Q: What does r2SCAN give for Y5Ni2Al3 in Cmcm?
A: The permittivity at 633 nm (ε1) is -1.6 and the permittivity at 633 nm (ε2) is 17.

Q: What does r2SCAN give for Pd2AsO6 in P4_2/mnm?
A: The mean Bader basin volume (Pd) is 11.2 Å³, the mean Bader basin volume (As) is 6.6 Å³ and the mean Bader basin volume (O) is 10.8 Å³.